Q: What does DFT (PBE) give for H₃B₇O₉ (R3, No. 146)?
A: The average volume per atom is 27.6 Å³ per atom.

Q: What does DFT (PBE) give for the vanadium cobalt arsenide VCoAs (Pnma, No. 62)?
A: The average volume per atom is 12.9 Å³ per atom.

Q: What does DFT (PBE) give for Be4WN4 (R3m)?
A: The average volume per atom is 7.8 Å³ per atom.

Q: What does DFT (r2SCAN) give for WMo₅BC₃ (Amm2, No. 38)?
A: The average volume per atom is 11.5 Å³ per atom.

Q: What does hybrid DFT (HSE06) give for the gadolinium aluminum tungsten oxide GdAlWO₆ (Pna2₁, No. 33)?
A: The average volume per atom is 11.2 Å³ per atom.

Q: What does r²SCAN+rVV10 give for the rubidium lutetium scandium oxide RbLu₂ScO₅ (R3m, No. 160)?
A: The average volume per atom is 13.9 Å³ per atom.

Task: estimate the DFT (r2SCAN) result for cubic perovskite BaMoO3 (Pm-3m).
Answer: average volume per atom 13.3 Å³ per atom

Task: estimate the DFT (PBE) result for intermetallic Ni₂Ga (Pnma, No. 62) (without spin polarization).
Answer: average volume per atom 11.8 Å³ per atom

Q: What does DFT (r2SCAN) give for the barium calcium iridium nitride Ba₂Ca₅Ir₃N₈ (P4mm, No. 99)?
A: The average volume per atom is 17.7 Å³ per atom.

Task: estimate the HSEsol result for Cu₂MgSiTe₄ (P4̄2m, No. 111).
Answer: average volume per atom 27.2 Å³ per atom

Q: What does r²SCAN+rVV10 give for SnBiAsTe (R3̄m, No. 166)?
A: The average volume per atom is 28.9 Å³ per atom.

Task: estimate the r²SCAN+rVV10 result for the barium aluminum carbide BaAlC₃ (P6/mmm, No. 191).
Answer: average volume per atom 17.1 Å³ per atom